DFT results

Task: estimate the DFT (r2SCAN) result for Ce-site Zn (Zn<sub>Ce</sub>) in fluorite ceric oxide.
Answer: Zn site-projected magnetic moment inside the PAW augmentation sphere, defect charge +4 0.01 μ_B, Zn site-projected magnetic moment inside the PAW augmentation sphere, defect charge +3 0.01 μ_B and Zn site-projected magnetic moment inside the PAW augmentation sphere, defect charge +1 0.00 μ_B